{"formula": "Pd2EuSi2", "sg": "I4/mmm, No. 139", "xc": "GGA-PBE", "remark": "doubtful", "density of states within about 0.2 eV of the Fermi energy [states/eV per atom]": 1.109, "spin polarization ratio near the Fermi energy [%]": 45.81}
{"formula": "(100) Sn2AuCu2Ag surface", "sg": "I4mm, No. 107", "case": "4.2 Å thin film", "xc": "PBE+D3", "remark": "doubtful", "density of states within about 0.2 eV of the Fermi energy [states/eV per atom]": 0.461}
{"formula": "(101) Zr2Si surface", "sg": "I4/mcm, No. 140", "case": "10.3 Å thin film", "xc": "GGA-PBEsol", "density of states within about 0.2 eV of the Fermi energy [states/eV per atom]": 0.790}
{"formula": "(100) TaWSi4 surface", "sg": "Cmmm, No. 65", "case": "4.6 Å thin film", "xc": "LDA", "density of states within about 0.2 eV of the Fermi energy [states/eV per atom]": 0.865}
{"formula": "Janus PtSSe", "sg": "P3m1", "case": "sheet, 4 layers", "xc": "r²SCAN", "remark": "doubtful", "density of states within about 0.2 eV of the Fermi energy [states/eV per atom]": 0.124}
{"formula": "(100) ScLa3 surface", "sg": "Imm2, No. 44", "case": "3.6 Å thin film", "xc": "r²SCAN", "density of states within about 0.2 eV of the Fermi energy [states/eV per atom]": 2.419}
{"formula": "ZrN", "case": "(10-10) film, about 8 Å thick, with C for the outermost N", "xc": "GGA-PBEsol", "density of states within about 0.2 eV of the Fermi energy [states/eV per atom]": 0.398}
{"formula": "VHfS4", "sg": "P2/c, No. 13", "case": "two-dimensional crystal, 1 layer thick", "xc": "PBE+D3(BJ)", "density of states within about 0.2 eV of the Fermi energy [states/eV per atom]": 0.370, "spin polarization ratio near the Fermi energy [%]": 94.13, "maximum local spin moment [Bohr magnetons]": 1.017}
{"formula": "(010) Ti2HfN3 surface", "sg": "Immm, No. 71", "case": "8.7 Å thin film", "xc": "GGA-PBE", "density of states within about 0.2 eV of the Fermi energy [states/eV per atom]": 0.462}
{"formula": "Pt", "sg": "Fm-3m, No. 225", "xc": "LDA", "density of states within about 0.2 eV of the Fermi energy [states/eV per atom]": 1.865, "Fermi velocity averaged over the Fermi surface [10⁵ m/s]": 4.166}
{"formula": "Al2Cd", "case": "thin film exposing the (100) face, approximately 7 Å thick, {110} in cubic notation", "xc": "GGA-PBE", "density of states within about 0.2 eV of the Fermi energy [states/eV per atom]": 0.405}
{"formula": "(11-20) ZrHfCN surface", "sg": "P3m1, No. 156", "case": "6.4 Å thin film", "xc": "GGA-PBE", "density of states within about 0.2 eV of the Fermi energy [states/eV per atom]": 0.518}
{"formula": "NiSi", "case": "thin film exposing the (001) face, t ≈ 14 Å, outermost Ni atoms replaced with Pd", "xc": "GGA-PBEsol", "density of states within about 0.2 eV of the Fermi energy [states/eV per atom]": 0.335}
{"formula": "O1-CoO2", "sg": "P-3m1, No. 164", "case": "two-dimensional crystal, number of layers: 3", "xc": "PBE+D3(BJ)", "density of states within about 0.2 eV of the Fermi energy [states/eV per atom]": 0.769, "spin polarization ratio near the Fermi energy [%]": -73.96, "maximum local spin moment [Bohr magnetons]": 0.738}
{"formula": "V2CO2", "sg": "I-4m2, No. 119", "case": "two-dimensional crystal, 1 layer thick", "xc": "PBE+D3(BJ)", "density of states within about 0.2 eV of the Fermi energy [states/eV per atom]": 0.771, "spin polarization ratio near the Fermi energy [%]": 47.80, "maximum local spin moment [Bohr magnetons]": 0.399}
{"formula": "(110) Al4Ni3 surface", "sg": "C2/m, No. 12", "case": "10.9 Å thin film", "xc": "GGA-PBE", "density of states within about 0.2 eV of the Fermi energy [states/eV per atom]": 0.527}